DFT results

At the r2SCAN+SOC level, the (100) surface of ZrTiAg (I4mm) (9.3 Å film) shows a density of states within about 0.2 eV of the Fermi level of 1.058 states/eV per atom.
According to MACE-MPA-0 (machine-learned potential), a $\mathrm{V_{Co}}^{0}$ center in TiTaCo$_{2}$ (P4/mmm, no. 123) (32-atom cell, from the pure elements) has a formation energy of 1.50 eV.
At the DFT-PBEsol level, ordered Ga$_{0.25}$Al$_{0.75}$P$_{0.5}$Sb$_{0.5}$ (Cm, no. 8) shows a calculated band gap of 0.52 eV.
At the DFT-PBEsol level, the BaIn$_{2}$Te$_{4}$ (100) surface (P4/nbm, no. 125) (12.7 Å film) shows an electron affinity of 4.24 eV.
According to WC, a neutral Al vacancy in Ca6ZnAl (C2/m) (32-atom cell) has a density of states within about 0.4 eV of the Fermi level of 0.904 states/eV per atom.
According to HISS, the (100) surface of ScZr2Zn5 (I4/mmm) (8.9 Å film) has a work function of 3.99 eV.
According to HISS, the (110) surface of Mo5Ag (C2/m) (7.7 Å film) has a density of states within about 0.2 eV of the Fermi level of 0.606 states/eV per atom.
At the PET-OMat-S (machine-learned potential) level, MnCoGe (Cmcm, no. 63) shows a volume of 12.3 Å³ per atom.
At the r2SCAN+rVV10 level, a neutral Mo-on-Ti antisite in Ti2MoAu (P4/mmm) (32-atom cell) shows a density of states within about 0.4 eV of the Fermi level of 0.799 states/eV per atom.
According to DFT-r2SCAN, the Ca$_{2}$MgS$_{3}$ (10$\bar{1}$0) surface (P$\bar{3}$m1, no. 164) (10.1 Å film) has an electron affinity of 3.11 eV.
According to DFT-PBEsol, a neutral Mg-on-Zn antisite in MgScAu4Zn2 (R-3m) (32-atom cell, from the pure elements) has a formation energy of -0.54 eV.
According to DFT-r2SCAN, the omega-phase titanium (10$\bar{1}$1) surface (6.8 Å film) has a work function of 4.05 eV. In experiments on Ti (P63/mmc), the work function is 4.1 eV (photoelectric).
At the DFT-HSE06 level, a (110) film of YAu$_{2}$In (about 7 Å thick) shows a density of states within about 0.2 eV of the Fermi level of 0.378 states/eV per atom.
At the mBEEF level, a (11-20) film of ordered YAs$_{0.5}$Sb$_{0.5}$ (about 8 Å thick (on the ordered crystal's own axes), with La for the outermost Y) shows a density of states within about 0.2 eV of the Fermi level of 0.140 states/eV per atom.
At the DFT-r2SCAN level, a neutral Pd interstitial in La2IrPd3Ga4 (P-4m2) (30-atom cell) shows a density of states within about 0.4 eV of the Fermi level of 0.544 states/eV per atom.
At the DFT-HSE06 level, a (110) film of GaSnBi (about 12 Å thick) (remark: doubtful) shows a work function of 4.04 eV.
At the B3PW91 level, a $\mathrm{V_{Se}}^{0}$ center in ordered Sr$_{0.5}$Ca$_{0.5}$S$_{0.5}$Se$_{0.5}$ (R3m, no. 160) (28-atom cell) shows a calculated widest gap near the Fermi level of 2.252 eV and a calculated gap between filled and empty levels of 1.154 eV.
According to HSEsol, PbCd3Se2Te2 (Amm2) has a calculated smallest direct gap of 1.936 eV.
At the DFT-PBEsol level, Co$_{2}$ZnAl$_{3}$ (P4/mmm, no. 123) shows a lowest optical phonon at the zone centre (negative if imaginary) of 113.8 cm⁻¹.
At the DFT-r2SCAN level, a $\mathrm{V_{Se}}^{0}$ center (site 2 of 3) in a sheet of ordered HfPtS$_{1.5}$Se$_{2.5}$ (36-atom cell, from the pure elements) shows a formation energy of 1.24 eV.
According to DFT-HSE06, the HfNbTi$_{3}$C$_{5}$ (110) surface (I4mm, no. 107) (8.8 Å film) has a work function of 3.97 eV.
According to DFT-r2SCAN, the FeCo$_{4}$ (0001) surface (R$\bar{3}$m, no. 166) (4.0 Å film) has a calculated band gap of 0.00 eV.
At the AM05 level, a $\mathrm{Cr_{Ni}}$ center (4-fold site) in Ni$_{2}$Mo$_{3}$O$_{8}$ (P6$_{3}$mc, no. 186) (1 in 4) (remark: doubtful: the moment doesn't fit the electron count, so bands are partly filled on this k-mesh) shows a net spin moment of the cell of 8.961 μB and a largest spin moment on one atom of 3.128 μB.
At the TASK level, the antifluorite dimagnesium carbide (110) surface (15.3 Å film) shows a calculated smallest direct gap of 1.314 eV.